Within GGA-PBEsol, In5Sb4As in R3m, rhombohedral (with the lattice vectors of Ga5Sb4As) is found to have a mean nearest-neighbour distance of 2.595 Å and a ⟨d_NN⟩ (In site, 4-fold coordination) of 2.612 Å.
Within r²SCAN, HfZrGe2O8 in Amm2 (on the lattice of HfZrTi2O8) is found to have a mean nearest-neighbour distance of 1.959 Å and a ⟨d_NN⟩ (Ge site, 4-fold coordination) of 1.935 Å.